First-principles data

At the DFT (PBE) level, a (11-20)-oriented surface of wurtzite gallium phosphide (P63mc) (t_film = 7.7 Å) (remark: doubtful: it includes the strain energy of another functional's geometry) shows an E_surf of 0.68 J m-2. When GaP (zinc-blende, F-43m) is measured, the surface energy is 1.9 J/m² ((110) face).